First-principles data

According to r2SCAN+rVV10, Cs2 O3 Os1 (P6_3/mmc) has a sizes of spin moments (with spin-orbit coupling, Os) of 0.67 μB and a sizes of spin moments (with spin-orbit coupling, O) of 0.19 μB.
According to r2SCAN+rVV10 shifted to the HSE06 gap, C13H15Cl2NO3Ru (P-1) has an onset of direct absorption at 1 per μm of 3.99 eV, a calculated onset above band gap of 0.07 eV, an onset of direct absorption at 10 per μm of 4.13 eV, a direct absorption at 589 nm of 0.00 per μm and an efficiency of an ideal solar cell 0.5 μm thick by direct absorption of 0.0 %.